First-principles data

| Compound | Space group | Functional | Result |
|---|---|---|---|
| chalcopyrite GaCuS<sub>2</sub>(110) slab | I-42d | the study of adsorption in HSE06+D4 (starting from r2SCAN's structures) | ΔE<sub>ads</sub>(CO) at the HSE06-D4 level -0.66 eV |
| ZrScN<sub>2</sub>(10-14) slab | R-3m | DFT-r2SCAN | surface energy 1.48 J/m^2 |